Calculated properties

Calculations on NdPt in Pnma, no. 62 with r2SCAN yield a shear modulus of 32 GPa and a Young's modulus of 86 GPa.